First-principles data

At the optB88-vdW level, TaInSe2 in #187 shows a density of states within about 0.2 eV of the Fermi energy of 0.444 states/eV per atom and an avg. Fermi velocity v_F of 4.471 10⁵ m/s. At the PBE+D3(BJ) level, CaMgAsI in #25 (under biaxial strain of +3% in the (001) plane, other dimensions fixed) shows an energy relative to the unstrained structure of 11.35 meV atom⁻¹ and a mean in-plane stress (negative in compression) of 1.586 GPa. According to SevenNet-l3i5 (machine-learned potential), Au2N3I in #166 (remark: doubtful: it relaxed to a cell whose proportions differ from the given one's by over 8%; without LO-TO splitting) has a highest phonon wavenumber at q = 0 (without LO–TO splitting) of 615 1/cm. At the r2SCAN level, SnGeN2 in #122 (under 4 GPa) shows an atomic volume of 13.9 Å³/atom. At the PET-OMat-S (machine-learned potential) level, tetragonal barium dioxide in #139 (under uniaxial strain of +2% in the [100] direction, other dimensions fixed) shows an energy relative to the unstrained structure of 2.560 meV atom⁻¹ and a uniaxial tensile stress (negative in compression) of 2.315 GPa. At the optB88-vdW level, NbW2MoS8 in #156 shows an atomic volume of 18.8 Å³/atom. According to PBEsol, SnGe3Si8 in #156 has an atomic volume of 21.8 Å³/atom. According to PBE, GeSiN2O in #9 (biaxial ε_∥ = +3%, (001) plane) has an effective mass of electrons of 0.40 mₑ.